bare TiN (100) substrate, surface Ti atom (bonded to H and 5 N, and to Si of the adsorbate; 0.1 Å below the adsorbate-free surface's top heavy atom) beside the adsorbed product of the step SiH4 → SiH3* + H*, areal coverage of 0.86 per square nanometer by r²SCAN ΔSCF on r²SCAN+rVV10 geometries (remark: its lab check passed, but had no case like this; the program warned about the relaxation's electronic state; the product may have lower forms) -> Ti 2p3/2 BE shift from the substrate signal 0.15 eV, Ti 2p3/2 initial-state shift vs. the substrate line 0.24 eV, Ti 2p3/2 XPS shift due to final-state effects, measured from the substrate's own peak -0.09 eV
cyclo[CCHCHCHCH] adsorbed on Rh(100) by r²SCAN+rVV10//rev-vdW-DF2 (remark: the same calculation in rev-vdW-DF2 missed its lab check) -> ΔE_form (ref. CH4(g) and H2(g)) 4.98 eV
amorphous In-Zn mixed oxide with a molar In-to-Zn ratio of 1:2, Zn atom (bonded to 4 O; 2.27 Å from the defect) at interstitial H (charge +1; as a hydroxyl; nearest metals Zn at 2.3 Å, Zn at 2.4 Å, Zn at 2.5 Å, In at 2.6 Å and Zn at 2.7 Å) by HSE06 on r²SCAN geometries (remark: such values missed their lab check; a learned potential made the glass; includes a lasting rearrangement of the glass) -> ⁶⁷Zn quadrupolar coupling constant C_Q 31.0 MHz
uncoated RuAl(110) substrate, ordered monolayer of the thiol C11H22S (R-SH → RS* + ½ H2, R = undec-10-enyl), 5.32 molecules/nm², 2 per cell by optB88-vdW on rev-vdW-DF2 geometries (remark: not checked against measurements; r2SCAN+rVV10's magnetism here may be an artefact; noisy by about 0.05 eV) -> work function Φ of the uncoated substrate 4.91 eV
amorphous In-Zn mixed oxide with a molar In-to-Zn ratio of 5:1, In atom (neighbours O at 2.07, 2.13, 2.18 and 2.19 Å; H at 1.86 Å; nearest metal In at 3.18 Å; 1.86 Å from the defect) at an O vacancy holding two H (charge +2; as one H on metal and a hydroxyl; the missing O was bonded to 3 In; nearest metals In at 2.0 Å, In at 2.1 Å, In at 2.3 Å, Zn at 3.4 Å and In at 3.6 Å) by r2SCAN (remark: such values missed their lab check, which had only other elements; a learned potential made the glass) -> C_Q(¹¹⁵In) 131 MHz, quadrupolar asymmetry 0.50
Ru (P63/mmc), Ti-S pair (Ti on Ru's site and S on Ru's site), 96-site supercell, 3.26 Å apart, on lattice sites 3.79 Å apart, sharing 4 host neighbours by RPBE on rescaled r²SCAN geometries (remark: the same calculation in r2SCAN missed its lab check on indium's pairs in Cu and Ag; may not be converged with the k-mesh) -> E_b (positive if bound) 0.027 eV
a single H adatom on Mo(211) by transition-state theory on RPBE with r²SCAN+rVV10's prefactor (remark: the same calculation in r2SCAN+rVV10 missed its lab check on barriers) -> hopping rate per path in the second easiest direction at 25 °C 230000 s⁻¹, hopping rate per path in the second easiest direction at 100 °C 8.1e+06 s⁻¹, hopping rate per path in the second easiest direction at 250 °C 4.8e+08 s⁻¹, hopping rate per path in the second easiest direction at 400 °C 4.7e+09 s⁻¹
dimerized (100) face of Si0.5Ge0.5, each dimer carrying OH on its silicon atom and H on its germanium atom, with the OH groups zigzagging from side to side along the row, N atom (in C8H25HfN4; bonded to 2 C and Hf; one of 3 alike) of reacted Hf(NMe2)4 (turned into C8H25HfN4 (with H from the slab, on O)), areal coverage of 0.82 per square nanometer by PBEsol ΔSCF on r²SCAN+rVV10 geometries (remark: not checked against measurements; one random arrangement of the alloy; other products may be lower) -> N 1s CLS vs. the N site with one Hf and 2 C as bonded neighbours in gas-phase TDMAHf -0.87 eV